DFT results

PdAu7Ag4 intermetallic (space group P-1, no. 2), point defect V_Au^{0} (site 2 of 4), 24-atom cell by HSE06 hybrid DFT → density of states within about 0.4 eV of the Fermi level 0.234 states/eV per atom
hafnium diantimonide (HfSb2) (space group P4/nmm, no. 129) by optB88-vdW → density of states within about 0.4 eV of the Fermi level 0.347 states/eV per atom
tantalum tungsten oxide Ta2WO6 (space group P42/mnm, no. 136) by GGA-PBEsol → lowest optical phonon at the zone centre (negative if imaginary) 87.36 cm⁻¹
CuAu3Ag6 (space group C2) by r2SCAN meta-GGA → formation energy -0.03 eV/atom
sodium palladium sulfide Na2PdS2 (space group Cmc21, no. 36), point defect Se_S (5-fold site), 1 in 20 by r2SCAN meta-GGA → substitution energy 0.20 eV
strontium rhodium palladium phosphide SrRhPdP2 (space group I-4m2, no. 119) by GGA-PBEsol (remark: without LO-TO splitting) → highest zone-center phonon 333 cm-1
titanium tantalum germanide Ti3Ta3Ge4 (space group C2, no. 5), point defect As_Ge (site 2 of 3), 1 in 12 by r2SCAN meta-GGA → substitution energy -0.23 eV
Mn4Co3Ni intermetallic (space group I4/mmm, no. 139), (100) surface plane, 10.0 Å film by HSE12 (remark: doubtful: it includes the strain energy of another functional's geometry) → surface energy 0.96 J/m2
BaPb3 (space group R-3m), (0001) surface, 14.2 Å film by GGA-PBEsol → surface energy 0.44 J/m2
TiNi2Al5 (space group I4/mmm), (100) surface, 7.8 Å film by SG4 → density of states within about 0.2 eV of the Fermi level 0.543 states/eV per atom
AuZn4Ga intermetallic (space group P4/mmm, no. 123), point defect Si_Ga, 1 in 4 by r2SCAN meta-GGA (remark: doubtful) → substitution energy 0.65 eV
PbBrI (space group P-62m) by AM05 → bulk modulus 36 GPa